Simulation summary

magnesium atom replacing aluminum at the Σ3 [1-10](112) symmetric tilt grain boundary in IrAl of CsCl type, one solute per 0.88 nm² of boundary area by RPBE (remark: not checked against measurements) → lowest segregation energy, referenced to a substitutional site in bulk IrAl (negative values favour segregation) 0.07 eV